DFT results

Within rev-vdW-DF2, As2Te2S (space group R-3m) is found to have an atomic volume of 25.6 A^3/atom.
Within r²SCAN+rVV10, Ba4ZrN4 (space group P-1) is found to have an atomic volume of 22.2 A^3/atom.